DFT results

the reaction Rh(CH2CHCH2)(CO)2* → Rh(CH2CHCH)(CO)2* + H* on Rh(111) | harmonic transition-state theory on RPBE//rev-vdW-DF2 | log10 of the forward rate constant in s⁻¹ at 200 °C: 1.2 | log10 of the forward rate constant in s⁻¹ at 300 °C: 3.1 | log10 of the forward rate constant in s⁻¹ at 400 °C: 4.5 | log10 of the reverse rate coefficient in s⁻¹ per surface site at 300 °C, for unit coverages of the reacting species: 4.8 | log10 of the reactive uptake coefficient per gas-surface collision at T = 300 °C: -1.5